{"formula": "BaCaSr2Zn2Bi4", "sg": "#8", "xc": "mTASK", "calculated band gap [eV]": 0.78}